Simulation summary

A surface Hf atom (bonded to 5 O, F and H; 3.4 Å below the adsorbate-free surface's top heavy atom) beside intact adsorbed SiHMe3 on a-HfO$_{2}$ (6.7 F/nm²) (adsorbate coverage of 0.84 per nm²) was studied in PBEsol ΔSCF on r2SCAN+rVV10 geometries (remark: its lab check passed, but had no case like this; one small patch, and a learned potential made the glass; the surface is metastable, as it has a lower form; its calibration, in a metal, may not carry over; less sure for a transition metal in a compound), where its Hf 4f7/2 BE (vs. E$_{vac}$ of the adsorbate-free surface, one-point calibration to experiment) equals 22.13 eV.